Compound	Space group	System	Functional	Result
Pt2SSe	P-4m2	-	LDA	calculated bandgap energy 0.21 eV
SrSnO2	Pmmn	-	r2SCAN	calculated bandgap energy 1.36 eV
AgLi2PS4	I-42m	-	PBEsol	average volume per atom 19.4 Å³/atom
Mg3PtAl3Si2	P-62m	-	r2SCAN	density of states N(E) averaged over approximately EF ± 0.2 eV 0.222 states/eV per atom
Cr2Pt4NiPd	I4/mmm	-	PBEsol	total magnetic moment per atom 0.60 μ_B/atom
Rb4SSe	P4/mmm	-	PET-MAD-S 1.6 (machine-learned potential)	C44 5.96 GPa; Poisson's ratio from the Hill-averaged bulk and shear moduli 0.305; longitudinal acoustic velocity (polycrystalline average) 2.901 km/s; transverse sound velocity vt of the polycrystalline aggregate 1.536 km/s; Debye temperature from elastic constants 148.2 K
2H-MoTe2	P6_3/mmc	[1-100] axis strained by -1.5%, remaining dimensions unchanged	rVV10	lowest Γ-point phonon frequency excluding acoustic modes (imaginary reported as negative) 23.51 cm^-1
PdAl2	P-62m	-	optPBE-vdW	average volume per atom 15.7 Å³/atom
9R perovskite BaSiO3	-	under biaxial strain of +2.4% in the (11-20) plane	HSE12+SOC	calculated lowest direct bandgap 5.737 eV
LiMgBi	P6_3mc	-	PET-OMAD-S+D3(BJ) (machine-learned potential)	bulk modulus K 36 GPa
Sc4CuRu3	Im-3m	-	PBEsol	bulk modulus K 143 GPa
SrAuGe3	I4mm	cell parameters taken from SrAuSn3	rSCAN	calculated bandgap energy 0.00 eV